Simulation summary

## PdNi2Zn (P4/mmm), on the lattice of PdNi2Al
LDA (VWN) results
D(E) averaged from about 0.2 eV below to about 0.2 eV above E_F: 1.122 states/eV per atom
⟨v_F⟩: 2.672 10⁵ m/s
spin polarization near the Fermi level: -29.73 %
maximum site-projected spin moment: 0.435 μ_B

## ordered Mg0.25Hg0.75S (R3m)
OFR2 results
volume per atom: 25 Å³ per atom

## ordered ScHf3As0.5P1.5 (Amm2)
PET-OMAD-S (machine-learned potential) results
lowest zone-center optical phonon frequency (negative if imaginary): 27.28 cm-1

## NbWMoSe6 (P3m1)
rVV10 results
elastic stiffness c33: 53.13 GPa
elastic stiffness c44: 13.94 GPa
polycrystalline Poisson's ratio ν (Hill average): 0.254

## ordered Hf0.25Zr0.25Ti1.5Mn (I4/mmm), at a pressure of 10 GPa
r²SCAN+rVV10+SOC results
remark: doubtful: the average over energy may be far from the value at the Fermi level itself, and can even change the other way
D(E) averaged from about 0.4 eV below to about 0.4 eV above E_F: 1.056 states/eV per atom

## CoOF (P41212), uudd state
LDA results
maximum site-projected spin moment: 0.931 μ_B
D(E) averaged from about 0.4 eV below to about 0.4 eV above E_F: 0.803 states/eV per atom

## CrMo7 (P4/mmm)
r2SCAN results
volume per atom: 15 Å³ per atom

## La2ZrN2Se2 (I4/mmm)
PBEsol results
elastic stiffness c13: 43.15 GPa
elastic stiffness c33: 156.6 GPa
elastic stiffness c44: 41.69 GPa
polycrystalline Poisson's ratio ν (Hill average): 0.255
polycrystalline longitudinal sound velocity: 5.382 km s⁻¹
transverse wave speed c_T in a polycrystalline solid: 3.085 km s⁻¹